the reaction BHF2* → BF2* + H* on Mo(110) was studied in harmonic transition-state theory on r²SCAN+rVV10//rev-vdW-DF2 (remark: the same calculation in rev-vdW-DF2 missed its lab check on barriers), where its log10 of the forward rate constant in s⁻¹ (200 °C) equals 12.0, its log10 of the forward rate constant in s⁻¹ (300 °C) equals 12.3, its log10 of the forward rate constant in s⁻¹ (400 °C) equals 12.5, its log10 of the backward rate constant in s⁻¹ (300 °C, per site at unit coverages) equals 11.0 and its log10 of the reaction probability per collision from the gas (300 °C) equals 0.0.

Within harmonic transition-state theory on RPBE//rev-vdW-DF2, C6* chain scission to 2 CCC* on Ru(10-15) (chain-C6: a chain of bare carbon atoms) is found to have a log10 of the forward rate constant in s⁻¹ (200 °C) of 2.7, a log10 of the forward rate constant in s⁻¹ (300 °C) of 4.5, a log10 of the forward rate constant in s⁻¹ (400 °C) of 5.8 and a log10 of the backward rate constant in s⁻¹ (300 °C, per site at unit coverages) of 3.0.